compound & space group & system & method & result \\
\hline
orthorhombic Mg2AsN3 & Cmc21, orthorhombic & - & r2SCAN, of the electrons alone, at long wavelengths & birefringence 0.068; refractive index 2.098 \\
PtSi2 & Pnnm & (101) surface & r2SCAN meta-GGA & surface energy 0.91 J/m2 \\
Ho3N2 & P-3m1 & - & r2SCAN meta-GGA & bulk modulus 110 GPa \\
triclinic SrBiVO5(10-2) surface & P-1, triclinic & - & r2SCAN meta-GGA & surface energy 0.46 J/m2 \\
Th6Mn23-type Lu6Fe23 & Fm-3m & - & r2SCAN+DMFT at 600 K with a fixed double counting & resistivity's change with a tenth of the assumed scattering rate 3 %; paramagnet's power factor at 600 K by DMFT 1.3 μW/(cm K²); paramagnet's electronic thermal conductivity at 600 K by DMFT 11.4 W/(m K) \\
orthorhombic Mn3Fe3Ga2 & Pmmm, orthorhombic & - & r2SCAN, with independent particles & film's extinction coefficient k at 248 nm 1.95; film's refractive index n at 248 nm 1.89 \\
Nb2Pd3Se8 & Pbam & - & r2SCAN meta-GGA & lattice thermal conductivity in its best direction at 300 K by the Boltzmann equation in r2SCAN 20.68 W/(m K) \\
Zn2SiTe4 & I-4 & (102) surface & r2SCAN+rVV10 & surface energy 0.55 J/m2 \\